DFT results

* monoclinic (P21/c) ZrO2 with Gd on 6.25% of the cation sites, Ga on 6.25% of the cation sites and compensating vacancies on 3.12% of the O sites, stress-free, one quasi-random Zr28Gd2Ga2O62 cell: DFT (r2SCAN) (remark: not checked against measurements) energy relative to the polar orthorhombic Pca2_1 phase -30.0 meV per formula unit
* SiH₂I₂ adsorbed on Si-terminated IrSi(011) (axes b < a < c): rev-vdW-DF2 (remark: this method missed its lab check; some starts fell apart, so it may be short-lived) adsorption energy E_ads (negative = bound) -0.75 eV, E_f [HI(g)/SiH₄(g)/H₂(g) reference] -2.08 eV
* monoclinic ZrO2 (space group P21/c), Ca on Zr's site, net spin 0 μB at charge 0 and 1 μB at charge -1: DD-r²SCAN (remark: one charge is never the lowest (negative U); the host also self-traps holes; such values missed their lab check) vertical photoionization energy for hole emission from charge state 0 5.87 eV
* Si-Ge bond breaking by HF(aq) in SiGe modeled as a SiH(OH)₂-GeH₃ cluster, 3 extra explicit H2O, [etchant] = 1 M, associative pathway: B3LYP-D4/C-PCM (remark: this method missed its lab check; ωB97M-V's barriers for Ge and SiGe are far above those from measured etch rates) Gibbs free energy increase at 25 °C between the two points that define the ωB97M-V barrier 66.4 kJ mol⁻¹
* monoclinic hafnium dioxide (space group P2₁/c), interstitial N atom, total magnetic moment 0 μB for q = +1 and 1 μB for q = 0, metastable configuration at q = +1: HISS (remark: a lower electronic state was found; such values missed their lab check) relaxation energy in charge state +1, from the equilibrium geometry of charge state 0 2.42 eV
* hafnium disilicide(010) (space group Cmcm), C49 structure, axes c < a < b, 21.9 Å slab, with a stepped cut in a cell of 3.64 × 7.31 Å, on one of the slab's two faces, for the Hf atom 2.25 Å below the outermost atom: DFT (r2SCAN) QTAIM atomic charge 1.43 e, closest Hf-Si contact 2.671 Å
* amorphous mixed oxide of indium, gallium and zinc in the atomic proportions 1:3:2, In atom (neighbours O at 2.10, 2.14, 2.14, 2.23, 2.24 and 2.45 Å; nearest metal Ga at 3.09 Å; 2.8 Å from the defect) at interstitial H (charge 0; as H on metal; nearest metals Zn at 1.7 Å, Zn at 1.9 Å, Zn at 2.7 Å, In at 2.8 Å and Zn at 2.8 Å): DFT (r2SCAN) (remark: a learned potential made the glass; this method's Ga and In couplings were 30 to 70% too small in two measured radicals; the isotropic part lacks core polarization; this form is never the stable one in HSE06) ¹¹⁵In isotropic hyperfine coupling constant -19.8 MHz, ¹¹⁵In A-tensor principal value (smallest by absolute value) -19.2 MHz, ¹¹⁵In hyperfine interaction along the principal axis of second-strongest coupling -19.9 MHz, largest-magnitude eigenvalue of the In-115 hyperfine matrix -20.3 MHz
* low-density a-InGaZnO₄ (ρ = 5.53 g/cm³), O atom (bonded to 3 In, 1 Ga and 1 Zn; to 2 In, 1 Ga and 1 Zn without the defect; 3.81 Å from the defect) at interstitial H (charge +1; as a hydroxyl; nearest metals Zn at 2.3 Å, Ga at 2.5 Å, In at 2.6 Å, Zn at 2.8 Å and In at 2.9 Å): DFT (r2SCAN) (remark: not checked against measurements; a learned potential made the glass; without the cell's charged background, about 0.2 eV higher per unit of positive charge; with the core hole its sign may differ) initial-state oxygen 1s core-electron binding energy minus its mean value in the film without defects 0.57 eV, ΔEB(O 1s, initial state) with respect to the same site in the defect-free cell 0.60 eV
* OH-covered amorphous SiO₂ (4.1 nm⁻²), etch step (*O)3Si(OH) + H2O(g) → (*O)2Si(OH)2 + *OH (H2O breaking the Si-O back bond), at one SiO₄ unit with initial-state Si–O distances of 1.60, 1.63, 1.64 and 1.64 Å, lateral cell area 1.45 nm²: ωB97M-V//r²SCAN+rVV10 (remark: not checked against measurements; one patch of a glass that a learned potential made; one site of one small amorphous model; the surface is metastable, as it has a lower form) adsorption energy of the reactant in the initial state, negative when bound -0.58 eV, reaction energy from the separated reactants to the product -0.89 eV, best-site reaction energy, ΔEr, with the separated reactants as the zero of energy -1.18 eV
* W(110)/w-Al₀.₆₇Sc₀.₃₃N(0001)/W(110) capacitor in short circuit, 8 cation planes thick, ordered alloy with zigzag chains of the rarer cation, bcc W strained to fit the film, abrupt single-domain model, planes counted from the interface that the polarization points away from: r²SCAN+rVV10 (remark: not checked against measurements) out-of-plane polar cation–anion displacement δz in cation plane 7 0.52 Å, out-of-plane polar cation–anion displacement δz in cation plane 8 0.55 Å
* one indium atom incorporated on the ruthenium sublattice of RuAl at 4.3 Å below the aluminum-terminated (100) face: RPBE on rescaled rev-vdW-DF2 geometries (remark: the same calculation in rev-vdW-DF2 missed its lab check on pure metals) substitution energy of In for Ru (In referenced to gas-phase InH₃ minus 3/2 H₂, Ru to solid Ru) -0.48 eV
* OSG (SiCOH) with two methyl groups per three Si atoms (modeled as Si₂₇C₁₈O₄₅H₅₄), one triplet O2 molecule, at the bottleneck of one simulation cell, centered 1.75 Å from the nearest atom of the unperturbed glass, shortest guest–host contact O···H 2.57 Å: rev-vdW-DF2 on r²SCAN+rVV10 geometries (remark: not checked against measurements; the glass is a bond-switching model; the search can miss sites where the gas takes an electron or reacts; what the saddle joins is unconfirmed; the top is approximate, as no saddle converged) permeation activation energy EP (maximum along the most favorable pathway through the glass, measured from the free gas) -0.03 eV, energy barrier for diffusion along the easiest path through the glass (highest point minus lowest-energy site) 0.22 eV
* Ce-doped m-HfO₂ (P21/c), 9.38 cat% Ce, relaxed lattice parameters and positions (zero stress), one Hf₂₉Ce₃O₆₄ SQS, no configurational averaging: DFT-PBEsol (remark: not checked against measurements) average high-frequency dielectric constant ε∞ 5.18
* gaseous OsH3⁺, triplet, cation of: osmium trihydride: B2GP-PLYP-D3(BJ)//ωB97X-D3(BJ) (remark: the singlet is spin-contaminated, so the true gap is probably about twice this) S–T gap E_singlet − E_triplet (without ZPVE) 0.36 eV
* gas-phase dissociative electron attachment e⁻ + WCl5(OEt) → WCl4(OEt) + Cl⁻: B2GP-PLYP-D3(BJ)//ωB97X-D3(BJ) (remark: not checked against measurements) 0 K thermochemical threshold energy -0.99 eV
* gas-phase DI channel e⁻ + SiF₂Br → 2e⁻ + SiFBr⁺ + F: B2GP-PLYP-D3(BJ)//ωB97X-D3(BJ) (remark: not checked against measurements) 0 K thermochemical threshold energy 14.36 eV
* clean (0001) surface of ruthenium, reaction HfCp(NMe2)3 → C11H22HfN3* + H* (by C-H scission; HfCp(NMe2)3 = (cyclopentadienyl)tris(dimethylamido)hafnium) at a full inhibitor layer of ethanethiol (bound by EtSH → C2H5S* + ½ H2; 6.3 per nm²), less one molecule per cell,, 1.57 nm² supercell: optB88-vdW//r²SCAN+rVV10 (remark: not checked against measurements; an unconfirmed saddle; the inhibitors move aside, over an unknown barrier) transition-state energy referenced to the reactants at infinite separation 1.10 eV, reaction barrier from the adsorbed state 1.95 eV, ΔETS = ETS(with inhibitor) − ETS(without inhibitor), best site on each surface 3.27 eV
* interstitial Ga atom in porous organosilicate glass (SiCOH) with two methyls per three Si atoms, net charge 0, mean of per-cell minimum-energy sites: DFT (r2SCAN) (remark: not checked against measurements; the glass is a bond-switching model) dissolution energy relative to bulk Ga 2.46 eV, solution energy with a gas-phase Ga atom as reference -0.38 eV
* complexation of aqueous [TaO(OH)₃(H₂O)₂] by H₂O₂ to form [Ta(O₂)(OH)₃(H₂O)₂] with loss of H₂O, ligand, in any protonation state: peroxide: DLPNO-CCSD(T)/CBS//B3LYP-D4 plus ωB97M-V/SMD solvation with no outer waters (remark: not checked against measurements, and ωB97M-V/SMD's mean absolute error on binding constants is 8.1 log units) log K at 25 °C 5.7
* cyclo[CH(O)CH₂CH₂CHCHCH]* + O* → cyclo[CCHCH(O)CH₂CH₂CH]* + OH* on W(110): optB88-vdW//rev-vdW-DF2 (remark: the same calculation in rev-vdW-DF2 missed its lab check) ΔE‡ from the separately adsorbed reactants 1.54 eV
* gaseous GeH3(SiMe3), name: (trimethylsilyl)germane: ωB97M-V//ωB97X-D3(BJ) ionisation energy (vertical) 9.44 eV
* wurtzite BeO (space group P63mc), Ru on Be's site: r²SCAN with HSE06 band edges zero-phonon line (ZPL) for electron capture at q = +1 5.56 eV, Franck–Condon relaxation energy on electron trapping by the +1 charge state 1.20 eV, average phonon energy for electron capture in charge state +1 104 meV, lower bound on the HR factor for electron capture at charge +1 11.5, classical ΔEb for nonradiative electron capture at charge +1 3.93 eV, emission linewidth at 300 K for electron capture by the +1 charge state 0.85 eV
* beta-gallia (space group C2/m), Li substituting for Ga, Ga site with 6 O ligands, mean bond length 2.00 Å, net spin moment 1 μB when the charge is -1 and 0 μB when it is -2, metastable geometry at charge -1: DFT (r2SCAN) configuration coordinate displacement ΔQ for the -1/-2 transition 1.31 amu^½ Å, maximum atomic displacement between charge states -1 and -2 0.09 Å
* substitutional platinum on an titanium site in a-TiN, avg. over sites: DFT (r2SCAN) (remark: not checked against measurements; a learned potential made the glass) substitution energy relative to bulk Pt and bulk Ti 3.23 eV